Computed values

r²SCAN+rVV10 run on Au2 Hg1 Sm2 (No. 127) finished: Wulff shape elongation = 1, flatness of the equilibrium crystal shape = 1.03, fractional area of the dominant set of symmetry-equivalent faces on the Wulff polyhedron = 35 %, ⟨γ⟩_Wulff = 1.19 J m⁻², nanoparticle formation energy (size 5 nm) = -0.602 eV atom⁻¹, degree of sphericity of the equilibrium crystal habit = 0.96
DFT (r2SCAN) run on Ba2IrO5 (Pnma), (001) surface finished: energy of chlorine adsorption with the regularized-restored SCAN (r²SCAN) functional = 0.17 eV
DFT (r2SCAN) run on Hf1 Ni6 Si4 (01-12) surface (No. 166) finished: surface energy = 1.9 J m⁻²
DFT (r2SCAN) run on Cs3 I1 O5 (No. 129) finished: incompressibility = 29 GPa
hybrid DFT (HSE06) run on thulium titanate (No. 227) (remark: 4f levels left out) finished: theoretical smallest direct gap = 4.42 eV
the study of adsorption in HSE06 (starting from r²SCAN's structures) run on Ni1 P1 Y1 (10-14) surface (No. 194) finished: COOH adsorption energy (HSE06) = -2.55 eV, HSE06 adsorption energy difference (COOH minus HCOO) = 0.755 eV, HCOO adsorption energy (HSE06) = -3.30 eV
DFT (r2SCAN) run on TaRhAl (Pnma) finished: V/N = 16 Å^3/atom
r²SCAN+rVV10 run on Br8 In6 Sn1 (No. 148) finished: V/N = 35 Å^3/atom
DFT (PBEsol) run on CrC (Fm-3m) finished: V/N = 8 Å^3/atom
DD-RSH-CAM with spin-orbit coupling run on In2 S4 Te1 (No. 87) finished: theoretical Eg^dir − Eg (DD-RSH-CAM) = 0.33 eV
r²SCAN+rVV10 run on Ba2 Ni1 Zn1 (No. 160) finished: interlayer slip barrier per unit area = 0.65 meV/Å^2, interlayer slip barrier (harder-to-shear interface if there are two) = 0.65 meV/Å^2
hybrid DFT (HSE06) run on Au2 Ba1 Se4 Si1 (No. 20) finished: theoretical smallest direct gap = 1.91 eV, theoretical band gap with SOC = 1.54 eV
DFT (r2SCAN) run on Ca3 Mg1 Pt8 (No. 160) finished: ΔEf = -0.9 eV atom⁻¹
HSE06 with spin-orbit coupling where it matters, averaged at 300 K, over all directions run on As2 Ca1 Zn2 (No. 164) finished: ⟨mh*⟩ (HSE06) = 0.33 m_0
hybrid DFT (HSE06) run on defect chalcopyrite mercury gallium selenide finished: theoretical smallest direct gap = 1.89 eV, theoretical band gap with SOC = 1.74 eV [measured: smallest direct gap = 1.95 eV (thiogallate, 300 K, optical), band gap = 1.95 eV (defect chalcopyrite, 298 K)]
r²SCAN+rVV10 run on TlAs (P4/nmm) finished: mass per unit volume = 9.27 g/cm^3, decomposition energy (negative if stable) = 279 meV per atom, cohesive energy = 2.45 eV atom⁻¹, electronic DOS g(EF) = 0.32 per eV per atom